Computed values

With vdW-DF2, we obtain for ZnTa2BrCl5 [Cm, No. 8] (remark: doubtful: it includes the strain energy of another functional's geometry) an energy of mixing from Ta2ZnBr6 and Ta2ZnCl6 in the C2/m structure of 7.078 meV/atom.